transition-state theory on optB88-vdW//r2SCAN+rVV10 predicts that (2,4-dimethylpentadienyl)(ethylcyclopentadienyl)ruthenium adsorbed on bare cubic-phase TaN(100) with a distortion (simulation cell cross-section 1.54 nm²) (remark: not checked against measurements; crowded by its periodic images; its electronic state is in doubt; the adsorbed molecule has a nearly broken bond; the ideal slab's distortion is peculiar to this cell) has an activation energy of non-dissociative desorption at 250 °C (Arrhenius) of 3.22 eV, a log10 of the rate constant for non-dissociative desorption in s⁻¹ at 150 °C of -18.2, a log10 of the rate constant for non-dissociative desorption in s⁻¹ at 250 °C of -10.9, a log10 of the rate constant for non-dissociative desorption in s⁻¹ at 350 °C of -5.9 and a log10 of the rate constant for non-dissociative desorption in s⁻¹ at 450 °C of -2.4.
transition-state theory on optB88-vdW//r2SCAN+rVV10 predicts that HfCl4 adsorbed on a full inhibitor layer of aniline (bound by aniline + NH2* → C6H6N* + NH3; 3.8 per nm²), less one molecule per cell, on monoclinic HfO2(001) after amination to coverages of 3.8 nm⁻² bridging NH2 and 3.8 nm⁻² bridging OH (simulation cell cross-section 1.06 nm²) (remark: not checked against measurements; the slab has a lower form; with estimated vibrations) has an activation energy of non-dissociative desorption at 250 °C (Arrhenius) of 1.81 eV, a log10 of the rate constant for non-dissociative desorption in s⁻¹ at 150 °C of -3.3, a log10 of the rate constant for non-dissociative desorption in s⁻¹ at 250 °C of 0.8 and a log10 of the rate constant for non-dissociative desorption in s⁻¹ at 350 °C of 3.6.
transition-state theory on rev-vdW-DF2//r2SCAN+rVV10 predicts that HfCl4 adsorbed on a full inhibitor layer of acetone (bound by acetone → C3H5O* + ½ H2; 4.7 per nm²), less one molecule per cell, on clean W(110) (simulation cell cross-section 1.48 nm²) (remark: not checked against measurements; with estimated vibrations) has an activation energy of non-dissociative desorption at 250 °C (Arrhenius) of 0.47 eV, a log10 of the rate constant for non-dissociative desorption in s⁻¹ at 150 °C of 10.8, a log10 of the rate constant for non-dissociative desorption in s⁻¹ at 250 °C of 11.9 and a log10 of the rate constant for non-dissociative desorption in s⁻¹ at 350 °C of 12.7.
transition-state theory on r2SCAN+rVV10 predicts that MoO2Cl2 adsorbed on a full inhibitor layer of butanethiol (bound by BuSH → C4H9S* + H*; 4.4 per nm²), less one molecule per cell, on bare NiSi(010), in the setting Pnma, whose b is the shortest axis (1.13 nm² cell) (remark: not checked against measurements; it binds more strongly between the inhibitors; the reference layer relaxed to a lower form; the slab has a lower form; with estimated vibrations) has an activation energy of non-dissociative desorption at 400 °C (Arrhenius) of 0.54 eV, a log10 of the frequency factor for molecular desorption in s⁻¹ at 400 °C of 16.4, a log10 of the rate constant for non-dissociative desorption in s⁻¹ at 250 °C of 11.2, a log10 of the rate constant for non-dissociative desorption in s⁻¹ at 400 °C of 12.4 and a log10 of the rate constant for non-dissociative desorption in s⁻¹ at 550 °C of 13.1.